amorphous InGaZnO4, O atom (bonded to 2 In, 1 Ga and 1 Zn; 2.62 Å from the defect) at interstitial H (charge -1; as a hydroxyl; nearest metals Zn at 2.4 Å, Ga at 2.4 Å, Zn at 2.5 Å, In at 2.7 Å and In at 2.8 Å)
functional: r2SCAN
remark: not checked against measurements; a learned potential made the glass; metals trap two of the electrons, and in HSE06 such forms are almost never as stable as charge +1; without the cell's charged background, about 0.2 eV higher per unit of positive charge; with the core hole its sign may differ
O 1s BE shift (initial state only) vs. mean O BE of the defect-free film: 0.23 eV
initial-state contribution to the O 1s binding energy shift, referenced to the same atom with no defect present: 0.03 eV